First-principles data

Calculations on amorphous Hf57Al43 oxynitride with 50% N with r²SCAN+rVV10 (remark: a learned potential made the glass; this method failed its lab check; its conductivities tend to be low) yield a κ<sub>AF</sub>(600 K) of 0.949 W/(m K).
Calculations on amorphous Ta50Ti35Bi15 oxide with r²SCAN+rVV10 (remark: a learned potential made the glass) yield a high-frequency dielectric constant ε<sub>∞</sub> of 4.79 and a static relative permittivity of 25.7.
With HSE06, we obtain for a Zr substitutional on Al (ZrAl) in AlN glass (mean over sites) (remark: this method failed its lab check in oxides; a learned potential made the glass) a charge-state transition level (+/0) referenced to the VBM of 2.96 eV, a charge-state transition level (+/0) under the CBM of 0.56 eV, a charge-state transition level (0/-) referenced to the VBM of 3.10 eV and a charge-state transition level (0/-) under the CBM of 0.42 eV.
Calculations on C:H glass (52 at.% C and 48 at.% H, ρ = 1.693 g/cm³) with r²SCAN+rVV10 (remark: a learned potential made the glass) yield a pressure P of 5.6 GPa.
Calculations on GeSbTe glass (atomic ratio Ge:Sb:Te = 20:13:67) with r²SCAN+rVV10 (remark: a learned potential made the glass; this method failed its lab check; its conductivities tend to be low) yield a κ<sub>AF</sub>(600 K) of 0.157 W/(m K).
Calculations on amorphous Al73Si16Zr11 oxide with r²SCAN+rVV10 (remark: a learned potential made the glass) yield a harmonic c<sub>V</sub> at 100 K of 0.219 J/g·K, a harmonic c<sub>V</sub> at 150 K of 0.372 J/g·K, a harmonic c<sub>V</sub> at 200 K of 0.506 J/g·K, a harmonic c<sub>V</sub> at 250 K of 0.617 J/g·K, a harmonic c<sub>V</sub> at 300 K of 0.704 J/g·K and a harmonic c<sub>V</sub> at 400 K of 0.827 J/g·K.
Calculations on Sc–Al–La–O glass (18.4 at.% Sc, 13.2 at.% Al, 8.4 at.% La and 60 at.% O) with r²SCAN+rVV10 (remark: a learned potential made the glass; this method failed its lab check; its conductivities tend to be low) yield a κ<sub>AF</sub>(600 K) of 1.20 W/(m K).
Calculations on amorphous Hf89Si11 oxide with r²SCAN+rVV10 (remark: a learned potential made the glass) yield a density of 8.794 g/cm3, a Young's modulus of elasticity of 146.527 GPa, a mean cation coordination number of 6.185, a mean nearest-neighbour bond distance of 2.074 angstrom and an E<sub>form</sub> of -3.644 eV atom⁻¹.
Calculations on Hf–Zr–Ta–O glass (26 at.% Hf, 4.6 at.% Zr, 2.3 at.% Ta and 67.1 at.% O) with r²SCAN with HSE06's shift (remark: a learned potential made the glass) yield a calculated Tauc gap of 5.234 eV and an index of refraction at 633 nm of 2.127.
With r²SCAN+rVV10, we obtain for Hf–Ti–Zr–Y–O glass (10.6 at.% Hf, 9.2 at.% Ti, 9.2 at.% Zr, 5.1 at.% Y and 65.8 at.% O) (remark: a learned potential made the glass) a Cahill–Pohl κ<sub>min</sub> at 300 K of 1.0 W/(m K), a high-T Cahill-Watson-Pohl minimum thermal conductivity of 1.2 W/(m K), a compressional wave velocity of 5.46 km s⁻¹ and a transverse sound velocity v<sub>t</sub> of 2.86 km s⁻¹.
Calculations on amorphous Ge2Sb2Se5 with r²SCAN+rVV10 (remark: a learned potential made the glass; its conductivities tend to be high) yield a Cahill–Pohl κ<sub>min</sub> at 300 K of 0.29 W/(m K), a high-T Cahill-Watson-Pohl minimum thermal conductivity of 0.30 W/(m K), a compressional wave velocity of 2.43 km s⁻¹ and a transverse sound velocity v<sub>t</sub> of 1.33 km s⁻¹.
Calculations on Si–Y–O–N glass (35.3 at.% Si, 2.3 at.% Y, 39.3 at.% O and 23.1 at.% N) with r2SCAN (remark: a learned potential made the glass) yield an E<sub>form</sub> of -2.163 eV atom⁻¹.